Computed values

Crystal	Symmetry	System	Theory	Remark	Computed E_g [eV]	measured
CuAg2C3N3S3	Cm	biaxial ε_∥ = +3.6%, (001) plane	LDA	-	1.71	-
α-stannous selenide	-	+0.8% uniaxial strain parallel to [100]	PBEsol0	-	1.59	unstrained SnSe (Pnma): band gap = 0.9 eV (approximate)
CuAgZnSiSTe3	P1	biaxial ε_∥ = -1.6%, (001) plane	PBEsol0	doubtful: the k-points may have missed a band edge, or a crossing of bands	1.78	-
AgZnVSO3	P1	-	HSE06	-	3.13	-